[r²SCAN-D4//ωB97X-D3(BJ)] gaseous OsF4, name: osmium tetrafluoride (remark: a ground state's spin is unsure): electronic energy of the triplet relative to the quintet = -0.07 eV
[HSE06 on r²SCAN+rVV10 geometries] Ce-doped m-Hf0.5Zr0.5O2 (P21/c), 6.25 cat% Ce, film constrained in plane to the (001) net of the polar phase, biaxially strained by -3%, own lowest-energy orientation, alloy modeled by one Hf15Zr15Ce2O64 SQS (remark: not checked against measurements): highest filled level relative to the polar Pca21 film's (aligned at the anions) = -0.12 eV, lowest empty level relative to the polar Pca21 film's (aligned at the anions) = 0.07 eV
[ωB97X-D3(BJ)] gaseous MoCl2(OH)⁻, quintet, anion of: dichloro(hydroxo)molybdenum: shortest Mo-Cl distance (center to ligand) = 2.410 Å, longest Mo-Cl distance (center to ligand) = 2.427 Å, Mo-O distance = 1.974 Å, Cl-Mo-Cl angle = 150 degrees, smallest Cl-Mo-O angle = 90 degrees, largest Cl-Mo-O angle = 120 degrees
[LAK] Heusler LuPd2In (Fm-3m), r2SCAN structure: product ρλ of resistivity and mean free path (constant mean free path) = 10.1 ×10⁻¹⁶ Ω m²
[HSE06] SiO2 on Si(110), model 2, Si dangling bond (backed by three Si, a centre of the Pb family) near the interface, in the silicon, 2.2 Å away from interface 2 (remark: one site in one model; shallow levels aren't counted): stable charge with the Fermi level at the VBM of Si = 1 e, stable charge with the Fermi level at the CBM of Si = -1 e
[HSE06 on r²SCAN geometries] amorphous indium gallium zinc oxide with an atomic ratio of In:Ga:Zn = 5:1:6, H atom (neighbours Ga at 1.64 Å (which has 3 O), Zn at 1.68 Å (3 O); nearest O at 2.62 and 2.64 Å) at an O vacancy holding two H (charge +2; as one H on metal and a hydroxyl; the missing O was bonded to 1 In, 1 Ga and 1 Zn; nearest metals Zn at 1.7 Å, Ga at 2.0 Å, In at 2.8 Å, Zn at 3.3 Å and Zn at 3.3 Å) (remark: such values missed their lab check, which had only other elements; a learned potential made the glass): quadrupole coupling C_Q of ²H = 0.088 MHz, field-gradient asymmetry η = 0.24
[LAK + Landauer transport] B-doped Σ5 (210)[001] symmetric tilt grain boundary in fcc Ir, interstitial impurity, 1.21 impurity atoms per nm² (remark: the same calculation in r2SCAN missed its lab check on pure metals' clean boundaries; may not be converged): specific resistance added to the clean boundary's = -0.003 fΩ m², specific resistance = 0.482 fΩ m², mean electron reflection probability = 49.3 %, Landauer conductance per area = 1.024 ×10¹⁵ S/m²
[transition-state theory on HSE06-D3(BJ)//r²SCAN+rVV10] amorphous TiO2 with 4.1 OH per nm², reaction [C5H5N]H* + Ru(EtCp)2 → [C5H5N]Ru(EtCp)* + EtCpH (Ru(EtCp)2 = bis(ethylcyclopentadienyl)ruthenium) at a full inhibitor layer of pyridine (bound by pyridine + H* → C5H6N*; 1.4 per nm²), less one molecule per cell,, 1.46 nm² cell, gas at 10 Pa (remark: not checked against measurements; one patch of a glass that a learned potential made; with estimated vibrations): log10 of the rate constant of the reaction from the adsorbed state in s⁻¹ (250 °C) = -8.4
[r²SCAN+rVV10] NH on H-covered Ru(0001) (θ_H = 1 ML, fcc hollows), coverage 0.99 per nm², reacted: NH2 (with H from the surface, on Ru) (remark: not checked against measurements; other products may be lower): reactive adsorption energy from the gas (negative if exothermic) = -4.25 eV
[rev-vdW-DF2//r²SCAN+rVV10] otherwise clean Si(001)-(2×1) with all first-layer atoms being Ge, reaction BH* → B* + H* (decomposition of an adsorbed fragment; the group's H moves to a surface Ge atom that is two bonds from its site) bridging the two atoms of one dimer (Ge and Ge), 2.36 nm² supercell (remark: not checked against measurements; other bonds change too): reaction energy = 0.03 eV
[r²SCAN+rVV10 on rev-vdW-DF2 geometries] bare Cu(100) surface, ordered monolayer of the thiol C11H24S (R-SH → RS* + ½ H2, R = undecyl) (remark: not checked against measurements; without the metal adatoms that real thiolates bind; a small difference, which magnifies errors): reaction energy per added molecule (on going from 3.94 to 4.51 per nm², negative if favourable) = -2.2 eV, reaction energy per added molecule (on going from 4.51 to 5.26 per nm², negative if favourable) = -2.6 eV
[r²SCAN+rVV10] Si(111):H (1 H per top Si), etch step (*Si)3Si• + NF3(g) → (*Si)3SiF + NF2(g) (the dangling bond taking F from NF3), cell area 1.15 nm² (remark: its k-points omit Γ, so the gap may be too wide): highest occupied level of the slab (before the step, relative to vacuum) = -5.06 eV, lowest unoccupied level of the slab (before the step, relative to vacuum) = -3.96 eV, highest occupied level of the slab (after the step, with any gaseous product gone, relative to vacuum) = -5.25 eV
[ωB97M-V//r²SCAN+rVV10] MgCl2 surface with (10-14) orientation, reaction Mg* + 2 Cl* + Hacac(g) → Mg vacancy + MgCl(acac)(g) + HCl(g) at a top Mg atom (originally bonded to 5 Cl), 1.56 nm² supercell (remark: r2SCAN+rVV10 missed its lab check on which materials etch): overall reaction energy per atom removed = 2.68 eV
[ωB97M-V//ωB97X-D3(BJ)] gaseous Ir(CO)3, name: tricarbonyliridium: root-mean-square radius of the orbital emptied by vertical ionization = 1.8 Å
[r²SCAN-D4/SMD//B3LYP-D4] the aqueous cleavage of the Si-Si bond of Si(SiH3)(OH)2-SiH3 (a cluster model of silicon) by H3PO4, 3 further explicit waters, etchant at 1 mol/L, an alternative to the lowest path found, associative path (remark: this method missed its lab check): Gibbs energy barrier at 25 °C (largest rise from the reactants or any minimum reached first) = 90.1 kJ/mol
[r²SCAN on HSE06 geometries] alpha-quartz SiO2 (P3221), Ge on Si's site next to interstitial O, charge +2, spin 1, about C1 symmetry, nucleus: O with 1 O at 1.22 Å, part of the defect and with the most spin: quadrupole coupling eQVzz/h of ¹⁷O = -8.59 MHz, net spin on the atom (in its Voronoi cell) = 1.137 electrons